{"compound": "CrF3", "space_group": "Fd-3m", "method": "r²SCAN+U", "mean spins with what they induce (Cr) [μB]": 3}
{"compound": "KTl2WF6", "space_group": "P2_1/c, #14", "method": "r²SCAN+U", "mean spins with what they induce (W) [μB]": 3}
{"compound": "Mg2NiO3", "space_group": "P-3m1, #164", "method": "r²SCAN+U", "mean spins with what they induce (Ni) [μB]": 2}
{"compound": "Sr3Fe2PtO9", "space_group": "P-3m1", "method": "DFT (r2SCAN)", "mean spins with what they induce (Fe) [μB]": 4.53}
{"compound": "CrRu4Al3", "space_group": "P4/mmm", "method": "DFT (r2SCAN)", "mean spins with what they induce (Cr) [μB]": 1.39}
{"compound": "CsAgRuCl6", "space_group": "C2, #5", "method": "r²SCAN+rVV10", "mean spins with what they induce (Ru) [μB]": 2}
{"compound": "AgCrF6", "space_group": "P-1, #2", "method": "r²SCAN+U", "mean spins with what they induce (Ag) [μB]": 1, "mean spins with what they induce (Cr) [μB]": 2}
{"compound": "Tl2ReI2Br4", "space_group": "C2/m, #12", "method": "r²SCAN+rVV10", "mean spins with what they induce (Re) [μB]": 3}
{"compound": "BaCoV2O8", "space_group": "P-3", "method": "r²SCAN+U", "mean spins with what they induce (Co) [μB]": 1}
{"compound": "Mg3VI8", "space_group": "R-3m, #166", "method": "r²SCAN+U+rVV10", "mean spins with what they induce (V) [μB]": 3}
{"compound": "TiNi4Pt3", "space_group": "I4/mmm", "method": "DFT (r2SCAN)", "mean spins with what they induce (Ti) [μB]": 0.15, "mean spins with what they induce (Ni) [μB]": 0.25}
{"compound": "NiCr2GeO6", "space_group": "R3, #146", "method": "r²SCAN+U", "mean spins with what they induce (Ni) [μB]": 2}
{"compound": "Na3Cd2IrO6", "space_group": "C2/m", "method": "DFT (r2SCAN)", "mean spins with what they induce (Ir) [μB]": 1.96}
{"compound": "MoBr3", "space_group": "P63/mcm", "method": "r²SCAN+U+rVV10", "mean spins with what they induce (Mo) [μB]": 3}
{"compound": "NaLiNi(PO4)F", "space_group": "P21/c", "method": "r²SCAN+U", "mean spins with what they induce (Ni) [μB]": 2}
{"compound": "CsFeF4", "space_group": "Pmma", "method": "r²SCAN+U", "mean spins with what they induce (Fe) [μB]": 5}
{"compound": "BiMnGeO5", "space_group": "C2/c, #15", "method": "r²SCAN+U", "mean spins with what they induce (Mn) [μB]": 4}
{"compound": "ZrNbMn2", "space_group": "P4/mmm, #123", "method": "DFT (r2SCAN)", "mean spins with what they induce (Mn) [μB]": 1.97}
{"compound": "LaCoIr", "space_group": "C2/m", "method": "DFT (r2SCAN)", "mean spins with what they induce (Co) [μB]": 1.42}
{"compound": "Ti2NbAuC", "space_group": "P4/mmm", "method": "DFT (r2SCAN)", "mean spins with what they induce (Ti) [μB]": 0.30, "mean spins with what they induce (Nb) [μB]": 0.38}
{"compound": "Co2MnS4", "space_group": "Fd-3m, #227", "method": "DFT (r2SCAN)", "mean spins with what they induce (Mn) [μB]": 4.87}
{"compound": "BaMo6S8", "space_group": "R-3", "method": "DFT (r2SCAN)", "mean spins with what they induce (Mo) [μB]": 0.29}
{"compound": "MnAl", "space_group": "P4/nmm", "method": "DFT (r2SCAN)", "mean spins with what they induce (Mn) [μB]": 3.01}
{"compound": "SrMn(PO4)2", "space_group": "P-3, #147", "method": "r²SCAN+U", "mean spins with what they induce (Mn) [μB]": 3}